First-principles data

Within r2SCAN, Er(SeO3)Cl (Pnma) (remark: 4f levels left out) is found to have a pressure derivative of the band gap of -50.9 meV/GPa, a theoretical volume deformation potential of the band gap aV of 1.86 eV and a bulk modulus of 36.5 GPa.
Na3TlO2 (Pnma) was studied in r2SCAN, where its pressure derivative of the band gap equals 27.1 meV/GPa, its theoretical volume deformation potential of the band gap aV equals -1.14 eV, its theoretical rate of change of the minimum vertical gap with the natural logarithm of volume equals -1.47 eV and its bulk modulus equals 42.2 GPa.
EuTaO4 (P2/c) was studied in r2SCAN, where its pressure derivative of the band gap equals 20.1 meV/GPa, its theoretical volume deformation potential of the band gap aV equals -2.99 eV, its theoretical rate of change of the minimum vertical gap with the natural logarithm of volume equals -2.18 eV, its d ln M/d ln V equals 0.08 and its bulk modulus equals 149 GPa.
Within r2SCAN, BaCa6V4O17 (R-3m) is found to have a pressure derivative of the band gap of 11.0 meV/GPa, a theoretical volume deformation potential of the band gap aV of -0.98 eV, a theoretical rate of change of the minimum vertical gap with the natural logarithm of volume of -0.97 eV and a bulk modulus of 89.1 GPa.
Within r2SCAN+U, murdochite-type Ni6MnO8 (Fm-3m) is found to have a pressure derivative of the band gap of -6.3 meV/GPa, a theoretical volume deformation potential of the band gap aV of 1.17 eV, a theoretical rate of change of the minimum vertical gap with the natural logarithm of volume of 1.86 eV, a d ln M/d ln V of 0.16 and a bulk modulus of 185 GPa.
Ba2PdF6 (Cmce) was studied in r2SCAN, where its pressure derivative of the band gap equals 13.1 meV/GPa, its theoretical volume deformation potential of the band gap aV equals -0.79 eV, its theoretical rate of change of the minimum vertical gap with the natural logarithm of volume equals -0.62 eV and its bulk modulus equals 60.2 GPa.
Within r2SCAN, Pr2Fe2O3S2 (I4/mmm) (remark: 4f levels left out; 4f moments left out) is found to have a pressure derivative of the band gap of -3.0 meV/GPa, a theoretical volume deformation potential of the band gap aV of 0.27 eV, a theoretical rate of change of the minimum vertical gap with the natural logarithm of volume of 0.23 eV, a d ln M/d ln V of 0.12 and a bulk modulus of 89.6 GPa.
Within r2SCAN+U, Ca3Mn2W2O12 (P1) is found to have a pressure derivative of the band gap of -30.0 meV/GPa, a theoretical volume deformation potential of the band gap aV of 4.18 eV, a theoretical rate of change of the minimum vertical gap with the natural logarithm of volume of 3.64 eV, a d ln M/d ln V of 0.23 and a bulk modulus of 139 GPa.
Within r2SCAN+rVV10, Ag2SnSe2S (Cmc21) is found to have a pressure derivative of the band gap of 7.9 meV/GPa, a theoretical volume deformation potential of the band gap aV of -0.37 eV, a theoretical rate of change of the minimum vertical gap with the natural logarithm of volume of -1.82 eV and a bulk modulus of 46.1 GPa.
Within r2SCAN+rVV10, TeS2 (R-3m) is found to have a pressure derivative of the band gap of -31.1 meV/GPa, a theoretical volume deformation potential of the band gap aV of 0.82 eV, a theoretical rate of change of the minimum vertical gap with the natural logarithm of volume of 3.37 eV and a bulk modulus of 26.5 GPa.
Within r2SCAN, LaPtO3 (Pbcm) is found to have a pressure derivative of the band gap of -5.0 meV/GPa, a theoretical volume deformation potential of the band gap aV of 0.56 eV, a theoretical rate of change of the minimum vertical gap with the natural logarithm of volume of 0.49 eV, a d ln M/d ln V of 0.23 and a bulk modulus of 112 GPa.
C12H32Cl2CuN4O8 (P-1) was studied in r2SCAN+rVV10, where its pressure derivative of the band gap equals -12.5 meV/GPa, its theoretical volume deformation potential of the band gap aV equals 0.16 eV, its theoretical rate of change of the minimum vertical gap with the natural logarithm of volume equals 0.47 eV and its bulk modulus equals 12.6 GPa.